1. one adsorbed Cu atom at a B-type step (triangular, {111}-like step face) on Cu(111): DFT-PBEsol E(step foot) − E(terrace) -0.697 eV